Calculated properties

Within r2SCAN, the (210) face of RhBiSe (P2_13) is found to have a surface energy of 0.9 J/m². The (112) surface of Zr2RhAu3 (P4mm) was studied in r2SCAN, where its surface energy equals 1.7 J/m². Within r2SCAN, the (211) face of A15 SnNb3 (Pm-3n) is found to have a surface energy of 2.0 J/m². Within r2SCAN, the (110) face of Heusler FeRu2Si is found to have a surface energy of 2.5 J/m². Within r2SCAN, the (101) face of Mo8TiZr3O32 (C2) is found to have a surface energy of 0.7 J/m². The (212) face of Al2ZrMg (P4/mmm) was studied in r2SCAN, where its surface energy equals 1.6 J/m². Within r2SCAN+U, the (110) face of Mo15Y16SbO48 (P-1) (remark: may be polar) is found to have a surface energy of 1.6 J/m². Within r2SCAN, the (211) face of Tc2WZr (Fm-3m) is found to have a surface energy of 3.0 J/m². Within r2SCAN, the (100) face of NiBi2O6 (P4_2/mnm) is found to have a surface energy of 1.0 J/m². The (22-3) face of PdSi15B8P8 (C2) was studied in r2SCAN, where its surface energy equals 1.5 J/m². The (130) face of Bi2Cs2O5 (Imma) was studied in r2SCAN (remark: perhaps lowered by a distortion), where its surface energy equals 0.3 J/m². The (12-1) face of ZrHf7Sr8N16 (C2/m) was studied in r2SCAN, where its surface energy equals 0.8 J/m². Within r2SCAN, the (11-22) surface of TiS (P-6m2) is found to have a surface energy of 1.6 J/m². The (21-30) face of Pb3Zr5B (P6_3/mcm) was studied in r2SCAN, where its surface energy equals 1.4 J/m². The (331) face of Pd20Na3P6 (Fm-3m) was studied in r2SCAN, where its surface energy equals 1.3 J/m². The (211) face of Cu2BiO4 (I4_1/a) was studied in r2SCAN+rVV10 (remark: may be polar), where its surface energy equals 1.1 J/m². Within r2SCAN, the (100) face of MgLu2S4 thiospinel (remark: may be polar) is found to have a surface energy of 0.9 J/m². The (100) face of W2Si (Fddd) was studied in PBEsol, where its surface energy equals 2.8 J/m². Within r2SCAN+rVV10, the (013) face of MnHfAs (Pnma) is found to have a surface energy of 1.9 J/m². The (311) face of AuSi (Pnma) was studied in r2SCAN+rVV10, where its surface energy equals 1.0 J/m². The (101) face of Cd3O2S (Cc) was studied in r2SCAN, where its surface energy equals 0.7 J/m². Within r2SCAN, the (110) face of TlAgY2 (Fm-3m) is found to have a surface energy of 1.0 J/m². Within r2SCAN+rVV10, the (103) face of Bi3Ni (Pnma) (spin polarisation off) is found to have a surface energy of 0.4 J/m². Within PBEsol, the (010) face of IrTi3N (Imma) is found to have a surface energy of 2.5 J/m². Within PBEsol, the (301) face of Ti5Si4 (Pnma) is found to have a surface energy of 2.3 J/m². The (20-1) face of GaPd4Ge3 (Cm) was studied in r2SCAN, where its surface energy equals 1.0 J/m². Within r2SCAN, the (110) face of Fe4V (Fmmm) is found to have a surface energy of 2.7 J/m². The (101) face of Ta3Ti2B6 (Cmmm) was studied in r2SCAN, where its surface energy equals 3.3 J/m². Within r2SCAN, the (010) face of Ir7Fe5 (Cmmm) is found to have a surface energy of 2.8 J/m². The (10-14) face of ZnBa3O4 (R-3c) was studied in r2SCAN, where its surface energy equals 0.7 J/m². Within PBEsol, the (201) surface of Ca3Au3In (Pnma) is found to have a surface energy of 0.9 J/m². The (11-20) face of HgMgSeS (P3m1) was studied in r2SCAN+rVV10, where its surface energy equals 0.4 J/m².